| compound | symmetry | method | magnetic moment per atom [μB/atom] |
|---|---|---|---|
| BaSr₂Cu | Pnna | r²SCAN | 0.04 |
| NbMnSi | Pnma | r²SCAN | 0.71 |